formula & symmetry & functional & remark & result \\
\hline
orthorhombic Hg3Se2Te & C222, no. 21 & PBEsol & without LO-TO splitting & maximum zone-center phonon frequency (no LO-TO splitting) 166 cm^-1 \\
triclinic GePb2Si2C4Sn & P1, no. 1 & HSE06 & - & V/N 16.0 Å^3/atom \\